{"compound": "conversion of adsorbed N₂H₄ and adsorbed fluorine into adsorbed NH₂NH and adsorbed HF on Mo(111)", "method": "optB88-vdW//rev-vdW-DF2", "remark": "the same calculation in rev-vdW-DF2 missed its lab check; a lower minimum lies just before the saddle", "activation barrier from reactants adsorbed at infinite separation [eV]": 0.61}
{"compound": "conversion of adsorbed CCHCHCCHO and adsorbed oxygen into adsorbed CCHCHCCO and adsorbed OH on Rh(211)", "method": "rev-vdW-DF2", "remark": "this method missed its lab check", "activation barrier from reactants adsorbed at infinite separation [eV]": 1.49}
{"compound": "reaction dmap* + O* → CH3N(CH2)CH2CH(CH3)O* + OH* on Ni(111)", "system": "dmap: 1-dimethylamino-2-propoxide", "method": "r2SCAN+rVV10//rev-vdW-DF2", "remark": "the same calculation in rev-vdW-DF2 missed its lab check", "activation barrier from reactants adsorbed at infinite separation [eV]": 1.28}
{"compound": "Ti(NH₂)Cl₄* + H* → Ti(NH₂)Cl₃* + HCl* step on the (100) surface of TiN with mixed N/Ti termination", "method": "r2SCAN+rVV10//rev-vdW-DF2", "remark": "the same calculation in rev-vdW-DF2 missed its lab check; only an estimate, as no saddle converged; a reactant or product has no intact minimum", "activation barrier from reactants adsorbed at infinite separation [eV]": 1.87}
{"compound": "surface reaction between WOCl₄* and SiH₃* giving WOCl₃* and SiH₃Cl* on tungsten (110)", "method": "RPBE//rev-vdW-DF2", "activation barrier from reactants adsorbed at infinite separation [eV]": 0.53}
{"compound": "reaction of adsorbed cyclo[CCHCHCHCH] with adsorbed O to adsorbed cyclo[CCCHCHCH] and OH on Ru(101̄1)", "method": "r2SCAN+rVV10//rev-vdW-DF2", "remark": "the same calculation in rev-vdW-DF2 missed its lab check", "activation barrier from reactants adsorbed at infinite separation [eV]": 1.62}
{"compound": "reaction Al(C₂H₅)₃* + IrF₆* → Al(C₂H₅)₃F* + IrF₅* on the Al/Ir-terminated IrAl(110) surface", "method": "rev-vdW-DF2", "remark": "this method missed its lab check; a bond is so stretched that an adsorbate may be little more than its pieces; the surface itself rearranges; the barrier may be far too high, as the path may not begin at the reactant's lowest pose; only an estimate, as no saddle converged", "activation barrier from reactants adsorbed at infinite separation [eV]": 0.76}
{"compound": "reaction of TiBr₄* with H* to form TiBr₃* and HBr* on Si-terminated C49-TiSi₂(021) (cell with a < c < b)", "method": "rev-vdW-DF2", "remark": "this method missed its lab check; probably too high; only an estimate, as no saddle converged", "activation barrier from reactants adsorbed at infinite separation [eV]": 0.72}